Ba2NbO2F4 (I4/mmm) by r2SCAN+rVV10 => E_form -3.71 eV/atom
tetragonal PdTl2H4 (No. 139) by r2SCAN+rVV10 => E_form 0.17 eV/atom
monoclinic Cd2(AsO4)F (No. 15) by r2SCAN => E_form -1.67 eV/atom
trigonal Si4CH3Br (No. 143) by HSE06+D3 => E_form -0.19 eV/atom
hexagonal RaSrAs2 (No. 189) by r2SCAN+rVV10 => E_form -1.21 eV/atom
AgPb4Te4I (I4/m) by r2SCAN+rVV10 => E_form -0.43 eV/atom
orthorhombic Bi2O2(BO3) (No. 36) by r2SCAN => E_form -1.58 eV/atom
cubic perovskite SrNbO3 (No. 221) by PBE => E_form -2.82 eV/atom
InTaS2 (P63/mmc) by r2SCAN+rVV10 => E_form -0.98 eV/atom
tetragonal CaY2S2F4 (No. 107) by optB86b-vdW => E_form -3.42 eV/atom
orthorhombic lithium fluoroborate (No. 20) by r2SCAN => E_form -3.17 eV/atom [expt.: LiBF4 (P3121): formation enthalpy -3.241 eV/atom (298 K)]
hexagonal AgNbS2 (No. 186) by r2SCAN+rVV10 => E_form -0.93 eV/atom